DFT results

Calculations on BiInSe$_{3}$ [R3m] with r2SCAN+rVV10 yield a static relative permittivity ε$_{r}$ screening a point charge of 33.8. With r²SCAN, we obtain for chalcopyrite BeSiP$_{2}$ a static relative permittivity ε$_{r}$ screening a point charge of 9.8. With r²SCAN, we obtain for BeZnGa$_{2}$As$_{2}$Te$_{2}$ [P222$_{1}$] a static relative permittivity ε$_{r}$ screening a point charge of 11.8. Calculations on Tl2MgTe2 [Ibam] with r2SCAN+rVV10 yield a static relative permittivity ε$_{r}$ screening a point charge of 22.1. With r²SCAN, we obtain for Zn$_{8}$Ga$_{2}$O$_{11}$ [P-3m1] a static relative permittivity ε$_{r}$ screening a point charge of 18.6. With r²SCAN, we obtain for ordered ZnGa$_{2}$GeAs$_{0.8}$P$_{3.2}$ [I-4] a static relative permittivity ε$_{r}$ screening a point charge of 12.2. Calculations on tin sesquisulfide [R-3] with r2SCAN+rVV10 yield a static relative permittivity ε$_{r}$ screening a point charge of 20.8. Calculations on SrSi6N8 [Imm2] with r²SCAN yield a static relative permittivity ε$_{r}$ screening a point charge of 12.8. With PBEsol, we obtain for SrMgCdP$_{2}$ [P2$_{1}$/c] a static relative permittivity ε$_{r}$ screening a point charge of 16.4. Calculations on CuHgBeAlTe$_{4}$ [I-4] with r2SCAN+rVV10 yield a static relative permittivity ε$_{r}$ screening a point charge of 12.2. Calculations on CaMgS$_{2}$ [Pmma] with r²SCAN yield a static relative permittivity ε$_{r}$ screening a point charge of 14.3.